DFT results

r²SCAN gives Ca2PtCu [Amm2, orthorhombic] an E_f of -0.6 eV atom⁻¹.
r²SCAN predicts that hexagonal CuSe has a ρ_calc of 5.95 g/cc. When it is measured, the density is 6.12 g/cm³ (klockmannite, from lattice constants, X-ray).
r²SCAN gives Ca2Zn3Ga4Sn [P-4m2, tetragonal] a shortest Zn–Ga bond length of 2.44 Å, a shortest Ga–Sn bond length of 2.71 Å and a shortest Ca–Zn bond length of 3.20 Å.
r²SCAN+rVV10 gives BaIrBi2 [Cmcm, orthorhombic] a L* (CIELAB colour) of 74, an a* value of -2, a color parameter b* of 5 and a C* (CIELAB color) of 6.
r²SCAN gives Ba3Si4 [Immm, orthorhombic] a plasma frequency ω_p of 2.77 eV, a square root of the mean-square Fermi velocity of 3.86 ×10⁵ m/s, a λ × ρ_0 of 28.3 ×10⁻¹⁶ Ω m², a minimum plasma frequency of 1.69 eV, a ħω_p (max) of 3.95 eV and a ρλ along the most favorable axis of 15.4 ×10⁻¹⁶ Ω m².
r²SCAN+rVV10 predicts that Cs2AgAcCl6 [Fm-3m, cubic] has a shortest Ag–Cl bond length of 2.69 Å, a shortest Ac–Cl bond length of 2.84 Å and a shortest Cs–Cl bond length of 3.91 Å.
r²SCAN+U+rVV10 predicts that Fr2LiCrCl6 [P-3m1, trigonal] has a number of electrons in occupied 3d states per Cr atom of 4.5, a Cr 3d-band center vs. VBM (occupied states) of -1.77 eV, a number of electrons in occupied 3p states per Cl atom of 5.6 and a Cl 3p-band center vs. VBM (occupied states) of -1.41 eV.
r²SCAN predicts that Ti2TaAlC2 [P6_3/mmc, hexagonal] has an electric field gradient (EFG) V_zz at carbon nuclei of 0.38 ×10²¹ V/m² and an electric field gradient asymmetry η at the carbon nucleus of 0.00.
r²SCAN gives MoMnIr2 [P4/mmm, tetragonal] an elastic constant C11 of 394 GPa, an elastic constant C12 of 175 GPa, an elastic constant C13 of 189 GPa, an elastic constant C33 of 455 GPa, an elastic constant C44 of 197 GPa and an elastic constant C66 of 229 GPa.
r²SCAN predicts that MgO [P3m1, trigonal] has a conduction-band effective mass of 0.37 m_0.
HSE gives Rb2P3 [Fmmm, orthorhombic] a calculated bandgap of 1.4 eV.
r²SCAN+rVV10 predicts that SrBi3 [Immm, orthorhombic] has a closest Bi–Bi contact distance of 3.34 Å and a shortest Sr–Bi bond length of 3.43 Å.
r²SCAN predicts that Nb2Te [C2/m, monoclinic] has a ρλ along the worst axis of 40.5 ×10⁻¹⁶ Ω m².
r²SCAN+U gives NdMn2O5 [Pbam] an electron m* (∥ c) of 2.1 m_0, an effective mass of electrons along the crystallographic a axis of 25 m_0 and an electron effective mass along the b axis of 43 m_0.
r²SCAN gives La3Rh2B2N3 [I4/mmm] an average volume of lanthanum atoms by Bader partitioning of 19.7 Å3, an average volume of rhodium atoms by Bader partitioning of 16.1 Å3, an average volume of boron atoms by Bader partitioning of 5.5 Å3 and an average volume of nitrogen atoms by Bader partitioning of 15.9 Å3.
r²SCAN predicts that Cu4HgF12 [Immm, orthorhombic] has an average volume of copper atoms by Bader partitioning of 7.6 Å3, an average volume of mercury atoms by Bader partitioning of 15.8 Å3 and an average volume of fluorine atoms by Bader partitioning of 13.5 Å3.
r²SCAN predicts that Ti2Pt3Cu3 [R32] has an average interband dielectric loss factor ε″ over the 800–2500 nm band of 25.
r²SCAN+rVV10 gives BaAl2Se4 [I4/m] a m* of holes parallel to the (001) plane of 1.1 m_0 and a hole effective mass along c of 2.2 m_0.
r²SCAN predicts that SrCa2Pt2 [P4/mbm, tetragonal] has an average Bader charge of Sr of 0.93 e, an average Bader charge of Ca of 1.33 e and an average Bader charge of Pt of -1.80 e.
r²SCAN predicts that YCuGe3 [P2/m, monoclinic] has a ρλ along the worst axis of 61.1 ×10⁻¹⁶ Ω m².
r²SCAN predicts that NiInGa [F-43m, cubic] has an interband imaginary permittivity ε″ at 3 eV of 16 and an interband imaginary permittivity ε″ at 5 eV of 6.3.
r²SCAN predicts that SrAgAl2 [Cmcm] has an electric field gradient (EFG) V_zz at aluminum nuclei of 1.87 ×10²¹ V/m², an electric field gradient asymmetry η at the aluminum nucleus of 0.37, an Al quadrupolar coupling magnitude of 6.63 MHz and a highest ν_NQR(Al) of 1.94 MHz.
r²SCAN + spin-orbit coupling gives Li2SiF6 [P321, trigonal] a magnitude of the valence-band spin splitting of 0.00 meV and a conduction band spin-splitting energy of 0.00 meV.
r²SCAN+rVV10 gives Na2InNpCl6 [R3, rhombohedral] an energy separation to the next valence band of the same spin of 0.09 eV and an energy distance to the opposite-spin VBM of 1.20 eV.